DFT results

| Formula | Symmetry | System | Method | Calculated bandgap [eV] |
|---|---|---|---|---|
| Ti2Te3 | C2/m | (100) face, film thickness 18.0 Å | LDA | 0.00 |